Simulation summary

cubic CrIr7 (No. 225) (+3% biaxial strain in (111), no Poisson relaxation) was studied in LDA, where its magnetization M equals 0.16 Bohr magnetons per atom.
Within HSE, trigonal MgS3TeZn3 (No. 156) (strained +4.5% in shear between [0001] and [1-100]) is found to have a theoretical lowest direct bandgap of 1.326 eV.
Within r²SCAN, monoclinic C4MoTi2Zr2 (No. 8) (-4.5% (001) biaxial strain) is found to have a lattice constant a of 9.478 Å, a lattice parameter b of 4.379 Å, a cell parameter along the c axis of 6.920 Å, a D_calc of 6.641 g cm⁻³, an average nearest-neighbor distance of 2.102 Å and a shortest C–neighbor distance in the first coordination shell of 2.056 Å.
Within PBEsol+SOC, orthorhombic Ni3Rh (No. 59) is found to have an electronic density of states near the Fermi level (within about 0.2 eV) of 1.437 states/eV per atom, a maximum spin magnetic moment on a single atom of 0.796 μB and a maximum on-site orbital magnetic moment (absolute value) of 0.050 μB.